Crystal, System, Theory, Remark, Result
C diffusion along the coincidence interface of Mo(110) with two sheets of graphene, graphene strained by -0.1% and -2.6% to fit a 16:22 surface-cell match at 6.2° rotation, RPBE+D4, the same calculation in r2SCAN missed its lab check; an idealized interface; its electronic state is unsure; its dispersion energy is unsure; some host atoms leave their sites in the lowest form, "segregation energy from the Mo lattice interior, most stable bulk site as reference (negative = stable segregation) -1.39 eV"
"CH3CHI* on (CH3)3CN-precovered Mo(110), 2.9 (CH3)3CN nm⁻²", surface cell area 1.75 nm², rev-vdW-DF2, this method missed its lab check on clean surfaces, "formation energy (gas-phase references: CH4, HI, H2) 2.44 eV"